gaseous SiH2(NsBu2)⁻, singlet, anion of: (di-sec-butylamido)dihydridosilicon by ωB97X-D3(BJ) => zero-point energy 7.269 eV
gaseous Mo(PhEt), name: (ethylbenzene)molybdenum by ωB97X-D3(BJ) => zero-point energy 4.318 eV
gaseous ReBr4, name: rhenium tetrabromide by ωB97X-D3(BJ) => zero-point energy 0.089 eV, lowest harmonic wavenumber 32 cm-1, highest harmonic wavenumber 314 cm-1
gaseous MoO2(NEt2), name: (diethylamido)dioxomolybdenum by ωB97X-D3(BJ) => zero-point energy 3.981 eV
gaseous TiCl3(OSiMe3), name: trichloro(trimethylsiloxo)titanium by ωB97X-D3(BJ) => zero-point energy 3.289 eV
gaseous HfMe(NMe2)⁺, doublet, cation of: (dimethylamido)(methyl)hafnium by ωB97X-D3(BJ) => zero-point energy 3.177 eV
gaseous SiH2(NHtBu), name: (tert-butylamido)dihydridosilicon by ωB97X-D3(BJ) => zero-point energy 4.224 eV
gaseous IrCp(CO)(py)⁺, doublet, cation of: carbonyl(cyclopentadienyl)(pyridine)iridium by ωB97X-D3(BJ) => zero-point energy 5.070 eV